a dielectric-dependent hybrid + spin-orbit coupling run on SrTi0.5Hf0.5O3/PbSnO3 heterostructure, coherently strained to (001)-oriented SrTi0.5Hf0.5O3 (remark: this method failed a lab check: barrier for electrons) finished: CBM of PbSnO3 relative to SrTi0.5Hf0.5O3 = -0.969 eV
r2SCAN meta-GGA run on zirconium substitution for cobalt at the CoSi2(001)/Si(001) interface with half an atomic plane of Co, 1.69·10¹⁴ at./cm² (remark: another sort of site lies lower; the contact is strongly strained; a lone dopant may differ; an idealized interface; this method failed its lab check) finished: energy of the interstitial configuration in the interior of silicon, measured from the primary interface site = 2.98 eV, ΔE(X_Co, interface) vs. main interface site = 0.00 eV, energy of an interstitial at the interface relative to the main interface site = -0.76 eV, ΔE vs. main interface site (Co site, CoSi2 atomic layer 1) = 0.97 eV, site energy when replacing cobalt in the interior of CoSi2, with the main interface site taken as zero = 2.17 eV, ΔE (interstitial in CoSi2 interior minus main interface site) = 0.96 eV
r²SCAN+rVV10 run on Pd(001) in contact with MoC(10−10) (tungsten carbide type) finished: work of separation = 4.49 J/m^2, W_ad (capped at 2γ_metal) = 4.20 J/m^2, wetting angle θ = 0 deg, interface spacing = 1.75 Å
dielectric-dependent PBE0 run on a-Hf0.9Zn0.1O1.38N0.35/GaN interface (remark: a learned potential made the glass) finished: calculated insulator bandgap E_g = 4.707 eV
r²SCAN+rVV10 run on single-layer α-In2Se3 (tetrahedral In down) contacted by NiTe2 finished: unrelaxed W_sep = 0.252 J/m^2, interface distance d = 3.476 Å, contact work function = 4.649 eV, sheet-induced vacuum level shift = 1.275 eV
r²SCAN+rVV10 run on TiN(001) in contact with Si2N2O(010) (sinoite type) (remark: this method failed its lab check) finished: work of separation = 1.78 J/m^2, W_ad (capped at 2γ_metal) = 1.78 J/m^2, wetting angle θ = 90 deg
r²SCAN+rVV10 run on Imm2 Cu2GeTe3(010) on Pa-3 PtP2(100) (remark: this method failed a lab check: work of separation) finished: work of separation = 1.12 J/m^2
HSE06 hybrid DFT run on interfacial germanium impurity on silicon lattice sites, NiSi(100) on Si(111), 1.3·10¹⁴ at./cm² (remark: an idealized interface; the same calculation in r2SCAN failed its lab check) finished: electron SBH = 0.45 eV, Schottky barrier height to p-type material, φ_Bp = 0.70 eV
r²SCAN+rVV10 run on Al(001) in contact with HfC(110) (rock salt type) finished: interface spacing = 2.20 Å
r²SCAN with HSE06 band edges run on HfSi on α-Ga2O3(11-20) (remark: this method failed its lab check) finished: n-type SBH = 0.13 eV, p-type SBH = 4.50 eV
r2SCAN meta-GGA run on Pd in place of Co at the interface of CoSi2(001) on Si0.5Ge0.5(001), 1.62×10¹⁴ per cm² (remark: an idealized interface; this method failed its lab check) finished: ΔΦ_Bn (doped − undoped) = -0.13 eV
r²SCAN+rVV10 with HSE06 band edges run on Pt2Si(100) on a SnO(001) substrate (remark: this method failed a lab check: a barrier's change between two metals on one substrate) finished: n-type SBH = -0.38 eV, p-type SBH = 0.62 eV